DFT results

According to self-consistent phonons (a learned potential corrected by r2SCAN+rVV10, on DFT's structure as the potential relaxed it when warm), TlTbSe2 (thallium terbium selenide) in R-3m, rhombohedral has a dynamical stabilization temperature (SCPH, r2SCAN-corrected potential) of 0.0 K, a lattice anharmonicity σ at room temperature (SCPH with an r²SCAN-corrected force field, zero-point effects omitted) of 0.24, a static frequency of the softest cell-doubling mode at room temperature (SCPH, r2SCAN-corrected potential) of 33 1/cm, a lowest static optical phonon frequency at Γ (SCPH, r²SCAN-corrected potential, 300 K) of 43 1/cm, a lowest optical phonon frequency at q = 0 in the static limit, if the mode is polar, at room temperature from SCPH with a machine-learned potential corrected to r2SCAN of 43 1/cm and a minimum static SCPH frequency in the supercell at room temperature with a machine-learned potential corrected to r2SCAN of 27 1/cm.